Computed values

formula & space group & method & compression modulus [GPa] \\
\hline
tetragonal Al1 La4 Te3 & I4/mmm & r²SCAN & 53 \\
Ga2Mo3O12 & Ia-3d & r2SCAN+U & 61 \\
cubic Co1 La16 Te15 & Im3̄m & r2SCAN+rVV10 & 58 \\
orthorhombic Ga1 I1 Te1 & Pnma & r2SCAN+rVV10 & 19 \\
tetragonal Cs1 Rh48 Te8 & P4̄2m & r2SCAN+rVV10 & 80 \\
tetragonal As4 Ta5 & I4/m & r²SCAN & 137 \\
orthorhombic Al1 B4 Mn3 & Pmmm & r²SCAN & 152 \\
triclinic CuCrO₄ (copper(II) chromate) & P1̄ & r2SCAN+U+rVV10 & 61 \\
monoclinic Co2 Zn1 & P2₁/m & r²SCAN & 168 \\
tetragonal Ge1 Mg1 Sb2 & I4̄2d & r2SCAN+rVV10 & 46 \\
CsHfAsS & P21/m & r²SCAN & 50 \\
Co2FeN3 & Imm2 & r²SCAN & 182 \\
tetragonal Ba2 Ge1 Os2 Sc4 Sn1 & P4/nmm & r²SCAN & 57 \\
tetragonal Pd6 Se1 & P4/mmm & GGA-PBEsol & 174 \\
Sc2Mn3Co & C2/m & r²SCAN & 84 \\
cubic Bi1 La3 Se3 & P2₁3 & r²SCAN & 57 \\